First-principles data

Pt4Cu3Sn (No. 139) by r²SCAN → formation energy -0.3 eV per atom
La2YSb3 (No. 12) by r2SCAN+rVV10 → partial DOS of La 5d states at EF per eV and La atom 0.094, partial DOS of La 4f states at EF per eV and La atom 0.023, partial DOS of Y 4d states at EF per eV and Y atom 0.077, partial DOS of Sb 5s states at EF per eV and Sb atom 0.00, partial DOS of Sb 5p states at EF per eV and Sb atom 0.074
Pd4InAl3 (No. 146) by r²SCAN → stiffness coefficient c15 -4.2 GPa
Y6IrIn2 (No. 38) by r²SCAN → total ms (with SOC) 2.47 μB per formula unit
CaPdIn (No. 62) by r²SCAN (remark: metallic, and in good metals electrons carry most of the heat) → electronic contribution to the thermal conductivity at room temperature (Wiedemann–Franz law) 40 W/mK, Pugh ratio (K/G) 2.79, longitudinal sound velocity vL 3.97 km/s, shear wave velocity 1.95 km/s, average sound velocity 2.19 km/s, θ_Debye 231 K, κ_min 0.55 W/mK
SrCuTeO6 (No. 149) by HSE06 → calculated E_gap 1.6 eV
Mn2PtO6 (P321) by r2SCAN+U → formation energy -1.4 eV per atom
FeRuIr4 (Cmc21) by r²SCAN → Fe spin moment magnitude (with SOC) 3.12 μB
K2AgCl3F (No. 71) by r2SCAN+rVV10 → spectral width of the indefinite-permittivity range 1.11 eV, average interband ε₂ between 800 and 2500 nm 4.5
Pd5Pt6Sb (Immm), 121Sb Mössbauer spectrum by r²SCAN → δIS (Sb, rel. to InSb) 2.15 mm/s, Sb quadrupole interaction eQV_zz 1.04 mm/s, Vzz(Sb) -2.36 ×10²¹ V/m², (Vxx − Vyy)/Vzz at the Sb site 0.13
CaZnZr2N4 (No. 63) by r2SCAN shifted to the HSE06 gap → calculated onset energy in excess of the band gap Eg 0.50 eV, direct absorption onset at α = 10 μm⁻¹ 2.64 eV, direct contribution to the absorption coefficient at 589 nm 5.2 per μm, maximum theoretical PV efficiency for a 0.5-micrometer-thick absorber (direct absorption only) 18.3 %
Ba2AgAl3 (No. 8) by r²SCAN → stiffness coefficient c44 6.2 GPa, stiffness coefficient c55 19.8 GPa, stiffness coefficient c66 27.6 GPa, stiffness coefficient c15 -9.1 GPa, stiffness coefficient c25 6.6 GPa, stiffness coefficient c35 0.7 GPa